Computed values

Formula; Case; Theory; Remark; Result
SiI3OC(CH3)(CHC(CH3)(O)) adsorbed on Co/Si-terminated CoSi(100); -; detailed balance with unit sticking on optB88-vdW//rev-vdW-DF2; "the same calculation in rev-vdW-DF2 missed its lab check on binding energies; a lower, chelated state may have been missed"; "lg(k_des/s⁻¹) at T = 200 °C -9.8; lg(k_des/s⁻¹) at T = 300 °C -4.6; lg(k_des/s⁻¹) at T = 400 °C -0.9"
amorphous In-Zn mixed oxide with a molar In-to-Zn ratio of 1:1; O atom (bonded to 2 In and 1 Zn at 2.04 to 2.11 Å), defect-free, quenched sample 3; LAK on r2SCAN geometries; "such values missed their lab check; a learned potential made the glass"; oxygen-17 quadrupolar coupling C_Q 3.41 MHz